{"compound": "Y2Sc3Rh2", "space_group": "C2/c", "method": "DFT-r2SCAN", "magnetic moment [μB/atom]": 0.00}